Crystal	Symmetry	System	Method	Remark	Result
clean (110) surface of molybdenum	-	bis(acetylacetonato)dioxomolybdenum adsorbed on a full inhibitor layer of aniline (bound by aniline → C6H6N* + ½ H2; 2.6 per nm²), 1.54 nm² periodic slab model	rev-vdW-DF2//r2SCAN+rVV10	not checked against measurements	molecular adsorption energy (negative if bound) -1.03 eV
Si	Fd-3m	in tension along [221], other stresses relaxed	r2SCAN meta-GGA	-	transverse strain (along [1-10], at 1% tensile strain) -0.1 %; transverse strain (along [1-10], at 2.5% tensile strain) -0.2 %; transverse strain (along [1-10], at 5% tensile strain) -0.4 %; transverse strain (along [1-10], at 7.5% tensile strain) -0.6 %; transverse strain (along [1-10], at 10% tensile strain) -0.7 %; transverse strain (along [1-10], at 12.5% tensile strain) -0.8 %
single Si adatom on clean AlN(10$\bar{1}$0)	-	-	transition-state theory on HSE06//r2SCAN+rVV10 with r2SCAN+rVV10's prefactor	the same calculation in r2SCAN+rVV10 missed its lab check on barriers; only a scale, as the barrier is under 3 kT	rate per path of hopping in the easiest direction (100 °C) 3e+11 s⁻¹; rate per path of hopping in the easiest direction (250 °C) 6.4e+11 s⁻¹; rate per path of hopping in the easiest direction (400 °C) 9.7e+11 s⁻¹
(Sc, F)-codoped TiO$_2$ in the α-PbO$_2$ structure (2 Sc_Ti + 2 F_O in 8 f.u.)	-	lowest-energy configuration found, relaxed to zero stress, space group P$\bar{1}$	HSE06 on r2SCAN+rVV10 geometries	not checked against measurements; the α-PbO2-type cell's phonons weren't tested	calculated band gap 4.53 eV